We ran WC on HfTi2CrC4 [C2/m] and found that its density of electronic states g(E) within roughly 0.2 eV on either side of the Fermi level is 0.388 states/eV per atom, its spin polarisation in the vicinity of the Fermi level is 47.52 % and its maximum atom-resolved spin moment is 1.628 μB. We ran rev-vdW-DF2 on Y₂Pt₃PdCd₂ [#156] and found that its density of electronic states g(E) within roughly 0.2 eV on either side of the Fermi level is 0.402 states/eV per atom. When LaAg2GeSb [P4/nmm] is calculated with OFR2, the density of electronic states g(E) within roughly 0.2 eV on either side of the Fermi level is 0.153 states/eV per atom. When Nb [#229] is calculated with LDA+SOC, the density of electronic states g(E) within roughly 0.2 eV on either side of the Fermi level is 1.586 states/eV per atom and the mean Fermi velocity ⟨vF⟩ is 5.413 10⁵ m/s. When HfNbF₆ [#225] is calculated with DFT-LDA (remark: doubtful: a missing or small moment may come from starting with too little spin, or none), the density of electronic states g(E) within roughly 0.2 eV on either side of the Fermi level is 1.271 states/eV per atom. When Sn₃S₄Te₂ [#156] is calculated with r2SCAN+D3(BJ), the density of electronic states g(E) within roughly 0.2 eV on either side of the Fermi level is 0.227 states/eV per atom. We ran mBEEF on Nb₅Ni₂ [#139] and found that its density of electronic states g(E) within roughly 0.2 eV on either side of the Fermi level is 1.011 states/eV per atom. We ran DFT-LDA on cubic double perovskite Pb₂CoWO₆ and found that its density of electronic states g(E) within roughly 0.2 eV on either side of the Fermi level is 0.443 states/eV per atom, its spin polarisation in the vicinity of the Fermi level is -99.95 % and its maximum atom-resolved spin moment is 2.543 μB. When Ti₂PSb [#194] (+1% uniaxial strain along [11-20]) is calculated with HSE12s, the density of electronic states g(E) within roughly 0.2 eV on either side of the Fermi level is 0.285 states/eV per atom, the strain-induced change in total energy is 0.799 meV atom⁻¹ and the axial stress under uniaxial loading (tensile positive) is 1.488 GPa. We ran mBEEF on Zr2Co3Ni [R-3m] (+1.5% biaxial strain in the (10-10) plane, other dimensions held) and found that its density of electronic states g(E) within roughly 0.2 eV on either side of the Fermi level is 1.269 states/eV per atom. We ran WC on ZnGeH₆ [#148] and found that its density of electronic states g(E) within roughly 0.2 eV on either side of the Fermi level is 0.125 states/eV per atom. We ran r2SCAN+D3(BJ)-ATM on Hf₃AuN [#221] and found that its density of electronic states g(E) within roughly 0.2 eV on either side of the Fermi level is 0.490 states/eV per atom. When MoMnGe [P-62m] is calculated with GGA-PBEsol, the density of electronic states g(E) within roughly 0.2 eV on either side of the Fermi level is 0.682 states/eV per atom, the spin polarisation in the vicinity of the Fermi level is 14.06 % and the maximum atom-resolved spin moment is 1.531 μB. We ran HSE on MgGa [C2/m] (+1.6% uniaxial strain along [001]) (remark: doubtful: the cells may differ in a second way, such as a distortion that only some of them made, so their differences needn't come from the stated change) and found that its density of electronic states g(E) within roughly 0.2 eV on either side of the Fermi level is 0.279 states/eV per atom and its mean Fermi velocity ⟨vF⟩ is 12.24 10⁵ m/s. When Zr4N3 [Cmmm] (+1.2% biaxial strain in the (001) plane) is calculated with OFR2, the density of electronic states g(E) within roughly 0.2 eV on either side of the Fermi level is 0.427 states/eV per atom. When anti-CdCl2-type Y₂C is calculated with BEEF-vdW, the density of electronic states g(E) within roughly 0.2 eV on either side of the Fermi level is 0.901 states/eV per atom and the mean Fermi velocity ⟨vF⟩ is 2.107 10⁵ m/s. We ran HSE on Zn3PrBi2 [P-3m1] and found that its density of electronic states g(E) within roughly 0.2 eV on either side of the Fermi level is 0.341 states/eV per atom, its spin polarisation in the vicinity of the Fermi level is 8.93 % and its maximum atom-resolved spin moment is 1.942 μB. When LaMn₂GeSi [#107] is calculated with GGA-PBEsol, the density of electronic states g(E) within roughly 0.2 eV on either side of the Fermi level is 0.635 states/eV per atom, the spin polarisation in the vicinity of the Fermi level is -11.09 %, the maximum atom-resolved spin moment is 1.900 μB, the magnetocrystalline anisotropy energy (positive for an easy axis) is 0.368 meV atom⁻¹, the volumetric magnetocrystalline anisotropy Kmc (positive for easy axis, negative for easy plane) is 3.482 MJ/m³ and the orbital magnetic moment of the most magnetic element is 0.027 μB. When Hf2ZrTiN4 [C2/m] is calculated with GGA-PBEsol, the density of electronic states g(E) within roughly 0.2 eV on either side of the Fermi level is 0.356 states/eV per atom. We ran rMS-RPBEl on TaMoS₂Se₂ [#160] and found that its density of electronic states g(E) within roughly 0.2 eV on either side of the Fermi level is 0.425 states/eV per atom. When Zr2CoNiSi2 [C2/m] is calculated with GGA-PBEsol, the density of electronic states g(E) within roughly 0.2 eV on either side of the Fermi level is 0.568 states/eV per atom, the VRH shear modulus G is 109.0 GPa, the polycrystalline Young's modulus (Hill) is 272.8 GPa, the polycrystalline Poisson's ratio ν (Hill average) is 0.251, the polycrystalline longitudinal elastic wave velocity vl is 6.938 km/s and the S-wave velocity of the polycrystalline material is 3.998 km/s. We ran BEEF-vdW on Fe₃Ir [#123] and found that its density of electronic states g(E) within roughly 0.2 eV on either side of the Fermi level is 0.588 states/eV per atom, its mean Fermi velocity ⟨vF⟩ is 3.564 10⁵ m/s, its spin polarisation in the vicinity of the Fermi level is -21.06 %, its VRH shear modulus G is 91.93 GPa, its polycrystalline Young's modulus (Hill) is 238.2 GPa and its second-order elastic constant C11 is 333.9 GPa. When A15 V₃Sn (-1% biaxial strain in the (111) plane) is calculated with WC (remark: doubtful: the average over energy may be far from the value at the Fermi level itself, and can even change the other way), the density of electronic states g(E) within roughly 0.2 eV on either side of the Fermi level is 1.566 states/eV per atom. We ran vdW-DF-C09 on CsIrF₆ [#166] (+1.5% uniaxial strain along [0001]) (remark: doubtful: the average over energy may be far from the value at the Fermi level itself, and can even change the other way) and found that its density of electronic states g(E) within roughly 0.2 eV on either side of the Fermi level is 0.967 states/eV per atom.